DFT results

DFT (r2SCAN) run on C segregated at the Σ9 (221)[11̄0] symmetric tilt grain boundary in bcc Mo, substitutional at a Mo site 2.6 Å from the GB plane, one solute per 0.89 nm² (remark: this method missed its lab check; the solute relaxes over 1 Å off that site) finished: E_seg relative to an interstitial site in bulk Mo (negative if bound) = -1.43 eV